Computed values

Al3W8C [P422] / r²SCAN / V/N: 14.4 Å³ per atom